Simulation summary

formula & space group & case & method & remark & electron effective mass [m0] \\
\hline
rutile germanium oxide & - & ε$_{biax}$ = -2% in the (001) plane & RPBE & - & 0.17 \\
As$_2$Mg$_4$O$_9$ & P-3 & pressurized to 4 GPa & PBE & - & 0.38 \\
K2CuBiI6 & Fm-3m & - & r2SCAN+D3(BJ) & - & 0.21 \\
Ga$_2$InN$_3$ & Cm & ε$_{biax}$ = +3% in the (001) plane & PBEsol & - & 0.08 \\
In$_2$O$_6$Sn$_3$ & I4/mmm & - & r2SCAN & - & 0.36 \\
Ba2CaTi3O9 & Cmm2 & - & r2SCAN & - & 0.67 \\
ordered In$_{0.5}$Sc$_{0.5}$N & P3m1 & ε_[1-100] = +1%, uniaxial & PBEsol & - & 0.20 \\
ordered PbZr$_{0.5}$Hf$_{0.5}$O$_3$ & Fm-3m & in the Pb$_2$ZrTiO$_6$ lattice & PBE & - & 0.27 \\
zinc metagermanate (ZnGeO$_3$) & C2/c & +3.6% strain along the [001] axis, no transverse cell relaxation & PBE+D3(BJ) & - & 0.28 \\
HfO$_6$SnSr$_2$ & P4/mmm & pressurized to 5 GPa & revPBE & - & 0.33 \\
SnPSe3 & C2/m & - & PBE & doubtful: the gap is so narrow that the bands may be inverted & 0.21 \\
NiO$_2$Zn & P1 & - & r2SCAN+rVV10 & - & 0.26 \\
As$_2$BGa$_2$Sb & P3m1 & - & PBEsol+SOC & - & 0.19 \\
ordered Hf$_{0.5}$Zr$_{0.5}$GeO$_4$ & P2 & - & mBJ & doubtful & 1.38 \\
AlLa$_2$O$_6$Sc & P4/mmm & pressurized to 2 GPa & r2SCAN & - & 0.60 \\
Cl$_4$PbSn & P2/m & - & r2SCAN & - & 0.55 \\